Calculations on ordered K0.5Na0.5GaBr4 in R-3 with r2SCAN+rVV10 yield a K 3p electron count per atom (filled states) of 6.0, a band center ε_3p − E_VBM of occupied K states of -12.27 eV, a Ga 4s electron count per atom (filled states) of 0.9, a band center ε_4s − E_VBM of occupied Ga states of -6.89 eV, a Ga 4p electron count per atom (filled states) of 1.6 and a Br 4p electron count per atom (filled states) of 5.4.
Calculations on SrLaMg2Ni in P4/mmm with r2SCAN yield a shortest La–Ni bond length of 2.54 Å, a shortest Mg–Ni bond length of 2.65 Å and a shortest Sr–Mg bond length of 3.67 Å.
With r2SCAN, we obtain for LaScPd6 in P4/mmm a single-crystal elastic constant C11 of 194 GPa, a single-crystal elastic constant C12 of 103 GPa, a single-crystal elastic constant C13 of 108 GPa, a single-crystal elastic constant C33 of 192 GPa, a single-crystal elastic constant C44 of 59.0 GPa and a single-crystal elastic constant C66 of 61.3 GPa.
Calculations on CuPtGaO4 in Imma with r2SCAN+U yield a volume of 11 Å3/atom.
Calculations on Mg5Rh2Ag in Pbam with r2SCAN yield a shortest Mg–Ag bond length of 2.69 Å and a shortest Mg–Rh bond length of 2.76 Å.
Calculations on Tl2PuSe3 in C2/m with r2SCAN+rVV10 yield an E_form of -1.0 eV per atom.
With HSE06, we obtain for Sr2RhTiO6 in C2/m a theoretical bandgap of 0.0 eV.
With r2SCAN, we obtain for K2PaF6 in P42/mnm a density-of-states mass of conduction electrons of 2.7 mₑ, an effective density of states in the conduction band at 300 K of 1.1e+20 cm⁻³, a separation between the lowest conduction band and the next one of the same spin of 0.00 eV, a separation between E_c↑ and E_c↓ of 0.06 eV, a hole DOS mass m_dh of 24 mₑ and an effective density of states in the valence band at 300 K of 2.9e+21 cm⁻³.